r2SCAN meta-GGA predicts that monoclinic BaGeS3 (P21/c) has a cell volume per atom of 27.4 A^3/atom.
rev-vdW-DF2 gives hexagonal BaCu (P63/mmc) a cell volume per atom of 34.5 A^3/atom.